Calculated properties

MACE-MPA-0 (machine-learned potential) run on Cd4S2SeTe (space group P3m1) finished: formation energy = -0.57 eV atom⁻¹
AM05 run on palladium silicide Pd₂Si (space group P6₃/mmc) finished: formation energy = -0.61 eV atom⁻¹; vs observed: Pd2Si (P-62m): formation enthalpy = -240 kJ/mol, or -0.828 eV/atom (298 K)
r²SCAN run on CaNi₄In₂Sn intermetallic (space group R3̄m) (remark: doubtful: it includes the strain energy of another functional's geometry) finished: formation energy = -0.12 eV atom⁻¹
r²SCAN run on ordered Sn₁.₅Ge₀.₅C₅ (space group R3m) finished: formation energy = 1.28 eV atom⁻¹
PET-OMat-S (machine-learned potential) run on Ti₃MoAl₂ intermetallic (space group P3̄m1) finished: formation energy = -0.36 eV atom⁻¹
PET-OMAD-S (machine-learned potential) run on gold copper gallium sulfide AuCu₂GaS₄ (space group Ama2) finished: formation energy = -0.32 eV atom⁻¹
SCAN+rVV10 run on Nb₂MoRu intermetallic (space group P4/mmm) finished: formation energy = -0.30 eV atom⁻¹
rVV10 run on C18H10O2 (space group P21/c) finished: formation energy = -0.16 eV atom⁻¹
PET-OMat-S (machine-learned potential) run on hafnium titanium nitride HfTi₂N₃ (space group C2/m) finished: formation energy = -1.79 eV atom⁻¹
DFT-LDA run on Ga₃PAsSb (space group P3m1) finished: formation energy = -0.25 eV atom⁻¹
GGA-PBEsol run on TlInP2S6 (space group P21) finished: formation energy = -0.35 eV atom⁻¹
r2SCAN+D3(BJ) run on ZrTi4S10 (space group P-3m1) finished: formation energy = -1.63 eV atom⁻¹
RPA@r2SCAN run on CaS2 (space group C2/c) finished: formation energy = -1.64 eV atom⁻¹
mBEEF run on Rb2LaYO4 (space group P2/m) finished: formation energy = -2.93 eV atom⁻¹
GGA-PBEsol run on SrGeSb₂O₈ (space group C2/m) finished: formation energy = -1.67 eV atom⁻¹
PET-OMAD-S (machine-learned potential) run on Cd2Hg3S3Se2 (space group Imm2) finished: formation energy = -0.35 eV atom⁻¹
optB88-vdW run on zirconium tantalum silicide Zr₃Ta₃Si₄ (space group Amm2) (remark: doubtful: it includes the strain energy of another functional's geometry) finished: formation energy = -0.71 eV atom⁻¹
SCAN+rVV10 run on copper cadmium mercury iodide Cu₄CdHgI₈ (space group Amm2) (remark: doubtful: it includes the strain energy of another functional's geometry) finished: formation energy = -0.48 eV atom⁻¹
DFT-LDA run on lead hafnium zirconium oxide Pb₂Hf₂ZrO₈ (space group C2/m) (remark: doubtful: it includes the strain energy of another functional's geometry) finished: formation energy = -3.02 eV atom⁻¹
PET-OMat-S (machine-learned potential) run on CaCsSbCl₆ (space group P312) finished: formation energy = -1.86 eV atom⁻¹
GGA-PBEsol run on Ru₂Ni₃PtAl₆ intermetallic (space group P4/mmm) finished: formation energy = -0.72 eV atom⁻¹
WC run on Ta₃Mn₂Pd intermetallic (space group P4/mmm) (remark: doubtful: it includes the strain energy of another functional's geometry) finished: formation energy = -0.23 eV atom⁻¹
DFT-LDA run on HfFe4Zr (space group F-43m) (remark: doubtful) finished: formation energy = -0.40 eV atom⁻¹
HSE run on Ca₂PdAu₃Ga₂ intermetallic (space group P3m1) finished: formation energy = -0.66 eV atom⁻¹